formula	symmetry	system	theory	average outward relaxation of the first-neighbor shell around the defect [angstrom]	maximum host-atom displacement Δr_max [angstrom]
ZnAl2Se4 (zinc aluminum selenide)	I-4, tetragonal	neutral Al vacancy defect (site 1 of 2), supercell of 35 atoms	r2SCAN	-0.424	0.833